Simulation summary

WYCa₂O₆ (P2₁/c) / r2SCAN+U / stiffness matrix element C11 236 GPa / stiffness matrix element C12 127 GPa / stiffness matrix element C13 85.8 GPa / stiffness matrix element C22 261 GPa / stiffness matrix element C23 91.6 GPa / stiffness matrix element C33 246 GPa
SrAg2InS4 (I-42m) / r2SCAN meta-GGA / formation energy -0.9 eV/atom
ZnSb₂O₆ (P3̄1m) / r2SCAN meta-GGA / bandgap pressure coefficient αP 36.8 meV/GPa / calculated V(dE_g/dV) -4.90 eV / calculated hydrostatic deformation potential of the lowest direct gap (dE/d ln V) -4.30 eV / bulk modulus under hydrostatic loading 133 GPa
Pb₃Rb₂O₆ (C2/m) / r2SCAN meta-GGA / volume per atom 19 Å³ per atom
TaSr₃As₄ (Pnma) / r2SCAN+rVV10 / DOS at EF with SOC 0.10 per eV per atom
KPrS₂O₈ (P1̄) / HSE06 hybrid DFT (remark: 4f levels left out) / calculated direct band gap 7.50 eV
C₂₀H₂₄CoN₁₄O₄ (P1̄) / r2SCAN+rVV10 / formation energy -0.1 eV/atom
C8H9BO5 (P-1) / r2SCAN+SOC / r2SCAN Eg w/ SOC 3.53 eV
Pd₈Sb₂S (C2/m) / r2SCAN meta-GGA / ⟨V_Bader⟩(Pd) 16.4 Å3 / ⟨V_Bader⟩(Sb) 17.1 Å3 / ⟨V_Bader⟩(S) 14.0 Å3
RhSm₃ (Pnma) / r2SCAN meta-GGA (remark: metallic, and in good metals electrons carry most of the heat) / bulk/shear modulus ratio 4.23 / P-wave velocity VP 2.86 km/s / shear-wave speed cs 1.21 km/s / average sound velocity 1.37 km/s / Debye temperature 134 K / minimum lattice thermal conductivity κ_min 0.32 W m⁻¹ K⁻¹
PtMg₂Ge₂ (C2/m) / r2SCAN meta-GGA / first-neighbor distance r(Pt–Ge) 2.48 Å / Ge–Ge nearest-neighbor distance 2.51 Å / first-neighbor distance r(Mg–Ge) 2.73 Å / first-neighbor distance r(Mg–Pt) 2.76 Å
Ca(H2SO4)2(HSO4)2 (P-1) / r2SCAN+rVV10 / electron effective mass m* along a direction tilted 17° from the reciprocal axis b* 0.55 mₑ / electron effective mass perpendicular to that direction 0.58 mₑ